| formula | symmetry | case | method | remark | a$_{iso}$(²⁷Al) [MHz] | ²⁷Al dipolar hyperfine coupling b (A$_{∥}$ = a$_{iso}$ + 2b) [MHz] |
|---|---|---|---|---|---|---|
| wurtzite AlN | P63mc | Be on Al's site next to Zn on Al's site, charge -1, spin 1/2, about Cs symmetry, nucleus: Al with 4 N at 1.87 to 1.90 Å, 1.9 Å from the atom with the most spin, mean of 2 alike | HSE | the isotropic part lacks core polarization | -25.6 | 0.92 |